First-principles data

bare RuAl (110) substrate, surface Ru atom (bonded to 6 Al and 4 Ru, and to Ti of the adsorbate; 0.1 Å below the adsorbate-free surface's top heavy atom) beside reacted TiCl4 (split into Cl3Ti (on Al and Ru) and Cl (on Al and Ru)), θ = 1.00 nm⁻² | RPBE ΔSCF on r2SCAN+rVV10 geometries (remark: its lab check passed, but had no case like this; other products may be lower) | XPS chemical shift of Ru 3d5/2 from the substrate component: 0.45 eV